Computed values

cubic ordered Ba₀.₂₅Sr₀.₇₅O (Pm3̄m, no. 221), (001) in-plane biaxial strain of -2% | SevenNet-0 (machine-learned potential) | mean atomic volume 18 Å^3/atom
orthorhombic Al₃B₂As₅ (Imm2, no. 44) | LDA | ΔEf -0.2 eV atom⁻¹